First-principles data

formula	symmetry	system	experiment	theory	remark	result
Fe5W3	Im-3m	on the lattice of Mo5W3	-	AM05	-	calculated electronic band gap 0.0 eV
CuPt7	No. 225	uniaxial strain ∥ [110]: +1%	-	EAM (force field)	-	total energy per atom referenced to zero strain 0.945 meV/atom; uniaxial stress σ (positive in tension) 2.060 GPa
BaLaAlO4	No. 107	-	-	r2SCAN+rVV10	-	atomic volume 13 A^3/atom
alpha-Ti	P63/mmc	-	-	RPBE	without LO-TO splitting	highest phonon wavenumber at q = 0 (without LO–TO splitting) 164 1/cm
HfZrS4	I-4m2	-	-	PBEsol	without LO-TO splitting	highest phonon wavenumber at q = 0 (without LO–TO splitting) 329 1/cm
InAl3P4	P3m1	+3% biaxial strain in the (11-20) plane	-	CHGNet 0.3.0 (machine-learned potential)	-	total energy per atom referenced to zero strain 6.268 meV/atom; average in-plane stress (tensile positive) 1.674 GPa
nickel monosulfide (NiS)	No. 194	in the unit cell of NiSe	-	r2SCAN	doubtful	electronic density of states near the Fermi level (within about 0.2 eV) 0.797 states/eV per atom
rock-salt silver(I) bromide	-	under 3 GPa pressure	AgBr (phase not stated) at ambient pressure: smallest direct gap = 4.44 eV (4.2 K, exciton peak plus binding energy, optical absorption)	PBEsol	-	calculated lowest direct band-gap energy E_dir 3.013 eV